First-principles data

Compound	Symmetry	System	Method	Remark	Impurity–vacancy binding energy (positive if attractive) [eV]
RuSi	Pm-3m	W migration by the vacancy mechanism, on Si's site, paired with a vacancy of Si	optB86b-vdW on r²SCAN geometries	not checked against measurements; may not be converged with the cell's size	0.50
Ni₂Al₃	No. 164	vacancy-assisted Sn migration, substitutional on the Al site, paired with V_Al	PBEsol on r²SCAN geometries	not checked against measurements; the host rearranges differently round the pair and the lone vacancy; in the lowest pair an atom of Ni has filled the Al vacancy and left its own site empty	0.69
ScAl	No. 221	vacancy-assisted Ir migration, substitutional on the Sc site, paired with V_Sc	optB86b-vdW on r²SCAN geometries	not checked against measurements; a lower resting form in this method isn't counted; may not be converged with the cell's size	0.12
OsAl	No. 221	vacancy-assisted Ca migration, substitutional on the Os site, paired with V_Os	RPBE on r²SCAN geometries	not checked against measurements	0.40
MoP	No. 187	vacancy-assisted Ge migration, substitutional on the P site, paired with V_P	r²SCAN	not checked against measurements	0.01
TaN	No. 189	vacancy-assisted Cu migration, substitutional on the Ta site, paired with V_Ta	PBEsol on r²SCAN geometries	not checked against measurements; may not be converged with the cell's size	-0.17
TaSi2	P6222	Cr migration by the vacancy mechanism, on Ta's site, paired with a vacancy of Ta	r²SCAN	not checked against measurements	0.17
Pd₂Si	No. 189	vacancy-assisted Na migration, substitutional on the Pd site, paired with V_Pd	RPBE on r²SCAN geometries	not checked against measurements	0.04